[r2SCAN (VASP)] Au (gold) (space group Fm-3m, #225), substitutional Cu solute on the Au site at a coherent (111) twin boundary (remark: this method missed its lab check; no larger than its uncertainty): change in fault energy per 1% of sites, estimated for a dilute random solid solution = -0.1 mJ/m²
[r2SCAN (VASP)] InP (space group F-43m), B on In's site at the coherent twin boundary on (111), a rotation twin, charge 0 (remark: not checked against measurements; a relaxation didn't converge; no larger than its uncertainty): change in the fault energy per 1% of sites (of the In sites, estimated for a dilute random solution) = 0.1 mJ/m²